Calculated properties

PBEsol ΔSCF on r2SCAN+rVV10 geometries run on hydroxylated α-cristobalite SiO2(101) (single silanols, 4.9 OH/nm²), surface O atom (bonded to Si, and to Hf of the adsorbate; 0.3 Å below the adsorbate-free surface's top heavy atom) beside reacted Hf(OiPr)4 (turned into C12H29HfO4 (with H from the slab, on O)), coverage 0.61 per nm² (remark: its lab check passed, but had no case like this; other products may be lower) finished: O 1s core-level binding energy (CLBE, from the surface's pre-adsorption vacuum level, aligned to one measured peak) = 536.01 eV, oxygen 1s core-electron binding energy shift (ΔCEBE) from the same level in the substrate = -1.93 eV
r2SCAN+rVV10 run on polar Pca2_1 Hf0.5Zr0.5O2(001) slab between the Ti faces of two TiN(111) electrodes shorted together, 8 cation planes thick, ordered alloy, rock-salt TiN strained to fit the film, abrupt single-domain model, polarization counted from cubic fluorite, polarized from bottom to top, with one O vacancy between cation planes 5 and 6 from the bottom, on a site that is fourfold in the bulk, one per 79 Å², neutral cell, planes counted from the interface that the polarization points away from (remark: not checked against measurements; the film became distorted at an interface) finished: Fermi-level density of states of cation layer 1 = 0.23 per eV per cation, Fermi-level density of states of cation layer 2 = 0.013 per eV per cation, Fermi-level density of states of cation layer 3 = 0.0019 per eV per cation, Fermi-level density of states of cation layer 4 = 0.00049 per eV per cation, Fermi-level density of states of cation layer 5 = 0.0028 per eV per cation, Fermi-level density of states of cation layer 6 = 0.018 per eV per cation
r2SCAN + transition-state theory with r2SCAN vibrations run on the Nb adatom on Nb/Si-terminated C40 NbSi2(11-20), ideal cut, lowest-energy termination (remark: this method missed its lab check on pure metals' adatoms; a lower path may exist; may not be converged with the cell's size; uses lower magnetic states in which it wasn't relaxed; this ideal face wouldn't be stable in equilibrium) finished: log10 of the defect diffusivity along [001] in cm²/s at 300 °C = -31.2, log10 of the surface diffusion coefficient for mass transport times layer thickness, δD_s in cm³/s, at 100 °C along [001] for the stoichiometric crystal = -71.0, log10 of the surface diffusion coefficient for mass transport times layer thickness, δD_s in cm³/s, at 300 °C along [001] for the stoichiometric crystal = -49.4, log10 of the surface diffusion coefficient for mass transport times layer thickness, δD_s in cm³/s, at 400 °C along [001] for the stoichiometric crystal = -43.5
RPBE//rev-vdW-DF2 run on the reaction O2* → 2 O* on Ru(0001) precovered with 2.5 acac per nm², 1.59 nm² cell, acac: acetylacetonate (remark: the barrier may be far too high, as the top wasn't joined to the reactant; any barrier to entering the layer is left out; no saddle, as the path falls straight to the products; the top lies below the separated reactants or products) finished: top of the proposed energy profile, with the gas-phase reactant as the zero of energy = -1.61 eV
r2SCAN run on amorphous InGaZnO4 with a low mass density of 4.75 g cm⁻³, O atom (bonded to 3 In and 1 Ga; 3.56 Å from the defect) at interstitial H (charge +1; as a hydroxyl; nearest metals In at 2.8 Å, In at 2.8 Å, Ga at 2.8 Å, In at 2.9 Å and Ga at 2.9 Å) (remark: not checked against measurements; a learned potential made the glass; without the cell's charged background, about 0.2 eV higher per unit of positive charge; with the core hole its sign may differ) finished: O 1s binding energy shift in the initial-state approximation, relative to the O mean in the pristine film = -0.04 eV, defect-induced initial-state shift in the O 1s binding energy of the same atom = 0.21 eV
optB88-vdW on rev-vdW-DF2 geometries run on bare Pt(111), ordered monolayer of the thiol C8H18S (R-SH → RS* + ½ H2, R = octyl), 5 molecules per nm², 1 per cell (remark: not checked against measurements; noisy by about 0.05 eV) finished: work function of the unfunctionalized surface = 5.99 eV
r2SCAN+rVV10 run on bare W(110), full inhibitor layer of methanethiol (bound by MeSH → CH3S* + ½ H2), 1.48 nm² cell, 8.1 molecules per nm² (remark: its electronic state is in doubt) finished: work function Φ = 2.68 eV
HSE06-D3(BJ)//r2SCAN+rVV10 run on fluorinated anatase TiO2(101), with 10.3 F per nm², reaction Ti* + 4 F* + 2 CH4(g) → Ti vacancy + TiF2(CH3)2(g) + 2 HF(g) at a top Ti atom (originally bonded to 4 O and 2 F), 1.16 nm² cell (remark: r2SCAN+rVV10 missed its lab check on which materials etch) finished: overall reaction energy, normalised to the number of atoms removed = 7.72 eV
r2SCAN run on TiN in Fm-3m, in shear on (111) along [-1-12], other stresses relaxed (remark: past the first instability in r2SCAN) finished: true stress in shear at 17.5% strain = 28.4 GPa, true stress in shear at 21% strain = 30.4 GPa, true stress in shear at 24.5% strain = 31.0 GPa, true stress in shear at 28% strain = 30.2 GPa
scalar-relativistic LDA run on isolated Ru⁰–Pb⁰ atom pair, lowest electronic state found, relative to the separate atoms (remark: not checked against measurements) finished: pair interaction energy at an interatomic distance of 0.4 Å = 8085.0 eV, pair interaction energy at an interatomic distance of 0.45 Å = 5643.0 eV, pair interaction energy at an interatomic distance of 0.5 Å = 4056.3 eV, pair interaction energy at an interatomic distance of 0.6 Å = 2248.4 eV, pair interaction energy at an interatomic distance of 0.7 Å = 1299.4 eV, pair interaction energy at an interatomic distance of 0.8 Å = 765.8 eV
r2SCAN+rVV10 run on P42/nmc-phase Hf0.5Zr0.5O2 whose cation sites are 6.25% Nb and whose anion sites are 3.12% N, stress-free, one quasi-random Hf15Zr15Nb2O62N2 cell finished: volume per cation = 33.35 Å3
scalar-relativistic Hartree-Fock run on isolated P⁰–Ba⁰ atom pair, lowest electronic state found, spin-unrestricted (remark: unlike r2SCAN's) finished: net number of unpaired spins at a separation of 0.25 Å = 5, net number of unpaired spins at a separation of 0.3 Å = 1, net number of unpaired spins at a separation of 0.35 Å = 3, net number of unpaired spins at a separation of 0.4 Å = 3, net number of unpaired spins at a separation of 0.6 Å = 3, net number of unpaired spins at a separation of 1 Å = 1
r2SCAN run on nickel monoaluminide (NiAl) in Pm-3m, freestanding [100]-oriented nanowire, 0.46 nm in diameter,, 4 atoms per repeat, as Al2Ni2 (remark: the relaxation wasn't fully converged; magnetic here, unlike the bulk, perhaps spuriously) finished: mean relative bond-length change Δd/d0 on relaxing the ideal bulk-truncated structure = -2.8 %, maximum wire width measured from nucleus to nucleus = 2.9 angstrom
LDA run on Ruddlesden-Popper Sr2TiO4 with 1 Pb for Sr in 4 formula units, stress-free, space group Cm, the ideal Ruddlesden-Popper cell's axes a ≤ b, single domain at 0 K and fixed strain (remark: the same calculation in r2SCAN+rVV10 missed its lab check; the cell is polar, so this may be a frozen ferroelectric's response) finished: mean static relative permittivity = 56.3, static κ along the a axis = 79.0, static κ along the b axis = 67.9, static relative permittivity along the c axis = 21.8
r2SCAN run on m-hafnia, substitutional Al impurity at the Hf site neighboring the H interstitial (Al_Hf–H_i), charge 0, C1 symmetry, local vibrational mode: the highest of 2, mainly a stretch of O-H finished: anharmonic fundamental wavenumber without mode coupling = 3458 cm-1, first overtone ν02 (anharmonic) = 6745 cm-1, anharmonic fundamental wavenumber with deuterium substituted for hydrogen = 2546 cm-1, hydrogen-to-deuterium ratio of anharmonic vibrational wavenumbers = 1.358, relative frequency shift due to anharmonicity Δν_anh/ν_harm = -4.5 %
RPBE ΔSCF on r2SCAN+rVV10 geometries run on uncovered (110) face of molybdenum, C atom (in C2H6Al; bonded to 3 H and Al, and to Mo of the surface) of reacted AlMe2Cl (split into C2H6Al (on Mo) and Cl (on Mo)), coverage 0.89 per nm² (remark: not checked against measurements; other products may be lower) finished: C 1s CLS (reference: C bonded to 3 H and Al in AlMe2Cl gas, WF of the adsorbate-free surface added) = -1.99 eV
PBEsol (partly with r2SCAN force constants) + T-matrix and Boltzmann transport run on zincblende boron arsenide, substitutional W impurity at the B site (WB), charge -1, W relaxed off the site, like an interstitial beside a vacancy, no free-carrier scattering, 1e20 defects/cm³ (remark: the same calculation in r2SCAN missed its lab check on dopants that give free carriers; rough, as its electronic state depends on the k-points; sensitive to a small gap between the defect's levels) finished: mean phonon scattering rate at 1.5 THz due solely to defect-induced IFC changes = 7.5 ns⁻¹, mean phonon scattering rate at 2 THz due solely to defect-induced IFC changes = 270 ns⁻¹, mean phonon scattering rate at 3 THz due solely to defect-induced IFC changes = 160 ns⁻¹, mean phonon scattering rate at 4 THz due solely to defect-induced IFC changes = 140 ns⁻¹, mean phonon scattering rate at 6 THz due solely to defect-induced IFC changes = 160 ns⁻¹, mean phonon scattering rate at 8 THz due solely to defect-induced IFC changes = 120 ns⁻¹
B2GP-PLYP-D3(BJ)//ωB97X-D3(BJ) run on gaseous Pt(CO), name: carbonylplatinum (remark: not checked against measurements) finished: vertical ionization potential = 9.39 eV, vertical electron affinity = 1.13 eV, adiabatic electron affinity EA_ad = 1.20 eV, anion VDE = 1.20 eV
HSE06 run on wurtzite GaN in P63mc, Mn on Ga's site, charge +2, spin 1, about C3v symmetry, nucleus: Ga with 4 N at 1.94 to 1.96 Å, 5.53 Å from the atom with the most spin, mean of 6 alike (remark: the isotropic part lacks core polarization) finished: principal value of A(⁶⁹Ga) closest to zero = 0.71 MHz, gallium-69 hyperfine parameter along the principal axis of second-strongest coupling = 0.78 MHz, principal value of A(⁶⁹Ga) with the greatest magnitude = 1.17 MHz
HSE06+D3(BJ) run on O dangling bond (back-bonded to two Al atoms) with added H near the amorphous Al2O3/monolayer MoS2 interface, 0.9 Å into the amorphous Al2O3 from interface 2 (remark: one site in one model; a lower structure may be missing; not checked against measurements) finished: passivation reaction energy (negative if exothermic) exchanging atoms with H2 molecules (Fermi level at mid-gap of monolayer MoS2) = -1.51 eV
harmonic transition-state theory on rev-vdW-DF2 run on Langmuir–Hinshelwood step HI* + O* → OH* + I* on Al/Co-terminated CoAl(110) (remark: this method missed its lab check on barriers; no saddle was found on the path) finished: log10 of the forward reaction rate per site in s⁻¹ at unit coverages and 200 °C = 12.4, log10 of the forward reaction rate per site in s⁻¹ at unit coverages and 300 °C = 12.6, log10 of the forward reaction rate per site in s⁻¹ at unit coverages and 400 °C = 12.8, lg(k_rev/s⁻¹) at 300 °C, site-normalised, unit coverages = 0.0
CCSD(T)//ωB97X-D3(BJ) run on gaseous MoH5, name: molybdenum pentahydride (remark: not checked against measurements) finished: vertical ionization potential = 8.97 eV, adiabatic ionisation potential (AIP) for forming the rearranged cation = 7.52 eV, vertical electron affinity = 0.90 eV, adiabatic electron affinity EA_ad = 1.56 eV, anion VDE = 2.55 eV
PBEsol ΔSCF on r2SCAN+rVV10 geometries run on bare Ir(111), I atom (bonded to Hf, and to Ir of the surface; one of 3 alike) of intact adsorbed HfI4, coverage 0.98 per nm² (remark: its lab check passed, but had no case like this; partly dissociated, with a bond stretched by over 18%; at best metastable, as a reacted form is lower) finished: binding energy of the I 3d5/2 photoemission line (zero at the Fermi level, calibrated using one measured line) = 619.61 eV
LDA run on t-phase ZrO2 (P42/nmc) with 6.25% Sc (cation-site basis) and 1.56% compensating O vacancies (O-site basis), clamped to the polar phase's (111) plane at -2% biaxial strain, in its own lowest orientation, one quasi-random Zr30Sc2O63 cell (remark: the same calculation in r2SCAN+rVV10 missed its lab check) finished: energy difference from the polar Pca2_1 film, E − E_film(Pca2_1) = -31.3 meV per formula unit
PBEsol run on (Zn, Mo)-codoped AlN in the rocksalt structure (6.25% and 2.08% of cation sites, respectively), stress-free, one quasi-random Al44Zn3MoN48 cell (remark: not checked against measurements) finished: unit-cell dimension a = 4.072 angstrom
LAK on r2SCAN geometries run on amorphous Ga2O3, O atom (bonded to 3 Ga; 2.91 Å from the defect) at interstitial H (charge +1; as a hydroxyl; nearest metals Ga at 2.5 Å, Ga at 2.7 Å, Ga at 2.8 Å, Ga at 2.8 Å and Ga at 2.8 Å) (remark: such values missed their lab check; a learned potential made the glass) finished: ¹⁷O quadrupolar coupling constant C_Q = 4.56 MHz
ωB97M-V//ωB97X-D3(BJ) run on the gas-phase dissociation WSCl4⁻ → WCl4 + S⁻ (remark: not checked against measurements; unsure, as CCSD(T) disagrees) finished: fragmentation energy at 0 K = 5.21 eV
PBEsol run on Ga,F-codoped polar orthorhombic ZrO2 (Pca2₁) with Ga on 6.25% of cation sites and F on 3.12% of anion sites, stress-free, one quasi-random Zr30Ga2O62F2 cell (remark: not checked against measurements) finished: mean optical dielectric constant = 5.38
r2SCAN run on Al2O3 in R-3c, cleavage on the (01-12) plane, corundum-type structure, cut between atomic planes 1.35 Å apart, with O outermost on both sides finished: rigid decohesion energy at an opening of 1.05 Å = 3.495 J m-2, rigid decohesion energy at an opening of 1.4 Å = 4.142 J m-2, rigid decohesion energy at an opening of 1.9 Å = 4.627 J m-2, rigid decohesion energy at an opening of 2.6 Å = 4.897 J m-2, rigid decohesion energy at an opening of 3.6 Å = 5.001 J m-2, unrelaxed cleavage energy at full separation = 5.020 J m-2
transition-state theory with Eckart tunneling on PW6B95-D3(BJ)//ωB97X-D3(BJ) run on the gas-phase oxidative addition MoCp2 + CH4 → MoH(CH3)Cp2 (remark: the same calculation in ωB97M-V missed its lab check on rates; needs a change of spin, so may be far slower; may be far slower at low pressure) finished: log10 of the high-pressure rate constant k∞ (cm³ molecule⁻¹ s⁻¹) on the singlet potential energy surface at T = 100 °C = -22.2, log10 of the high-pressure rate constant k∞ (cm³ molecule⁻¹ s⁻¹) on the singlet potential energy surface at T = 200 °C = -20.5, log10 of the high-pressure rate constant k∞ (cm³ molecule⁻¹ s⁻¹) on the singlet potential energy surface at T = 300 °C = -19.3, log10 of the high-pressure rate constant k∞ (cm³ molecule⁻¹ s⁻¹) on the singlet potential energy surface at T = 400 °C = -18.4
r2SCAN+rVV10//rev-vdW-DF2 run on an adlayer of (CH3)3CN on Si-terminated tetragonal WSi2(112), 1.24 nm² cell (remark: not checked against measurements; the surface itself rearranges; may be far too high, as forms that rebuild the surface were set aside) finished: E_f/adsorbate (mean) at 4.8 per nm², gas references CH4, NH3 and H2 = 3.29 eV
PBE0-D3(BJ) run on gaseous SeH(OH) finished: Se-H bond distance, center to ligand = 1.475 angstrom, Se-O bond distance, center to ligand = 1.800 angstrom, IAO atomic charge at the Se center = 0.27 e, Bader charge of the central Se atom = 0.58 e